First-principles data

With HSE12s, we obtain for a GaInTe3(010) slab (space group Cc, No. 9) (thickness t = 6.4 Å) a calculated direct band gap of 1.368 eV. With HSE06, we obtain for a 2D sheet of BrCoS (space group C2/m, No. 12) (1-layer) a calculated direct band gap of 2.456 eV. Calculations on a Mg2N3Ta(110) slab (space group C2/c, No. 15) (thickness t = 9.9 Å) with HSE06 yield a calculated direct band gap of 2.986 eV. With optB88-vdW, we obtain for an AuCl6Cs2Cu(100) slab (space group I4/mmm, No. 139) (thickness t = 3.6 Å) a calculated direct band gap of 0.162 eV. Calculations on a Pb3SSe4Sn2(100) slab (space group I4/mmm, No. 139) (thickness t = 4.2 Å) with HSEsol yield a calculated direct band gap of 2.026 eV. Calculations on CdCl2OPb (space group P21/c, No. 14) with HSE06 yield a calculated direct band gap of 4.453 eV. With vdW-DF-cx, we obtain for a H3LiMg(11-20) slab (space group R-3, No. 148) (thickness t = 7.4 Å) a calculated direct band gap of 3.690 eV. Calculations on a Pb3S2Te(010) slab (space group C2/c, No. 15) (thickness t = 13.0 Å) with HSE06 yield a calculated direct band gap of 1.486 eV.